- HCN adsorbed on N-precovered (2.0 nm⁻²) Si-terminated NbSi₂(101̄2), 1.53 nm² cell: rev-vdW-DF2 (remark: the surface itself rearranges; the search may have missed a lower arrangement of the layer) shortest bond from adsorbate C to surface Si 1.87 Å, shortest bond from adsorbate C to surface Nb 2.36 Å, shortest bond from adsorbate N to surface Si 1.81 Å, shortest bond from adsorbate N to surface Nb 2.27 Å, C-H bond length within the adsorbate 1.10 Å, C-N bond length within the adsorbate 1.41 Å